First-principles data

[r2SCAN+rVV10] Cu2NaSbS4(103) surface [I-4, No. 82] (remark: may be polar): surface energy = 0.46 J/m²